Within r²SCAN, orthorhombic ReOs (Pmma) (spin-restricted) is found to have a V/N of 14.3 Å³ per atom.
tetragonal VRuRhZn (P4/nmm) was studied in r²SCAN, where its net magnetic moment μ equals 0.00 μB per atom.
Within HSE, orthorhombic Li2ZnBO2(BO3) (Cmc21) is found to have a calculated VBM–CBM gap of 5.08 eV.
Within r2SCAN+rVV10, AgZnF4 (P21/c) is found to have a formation energy of -1.95 eV per atom.